acetylacetone (enol) adsorbed on a free monolayer of MoS2, with one top S in 16 missing, non-dissociative adsorption, θ = 0.72 nm⁻² by r2SCAN+rVV10 (remark: not checked against measurements) → adsorbate binding energy E_b (more negative = stronger binding) -0.55 eV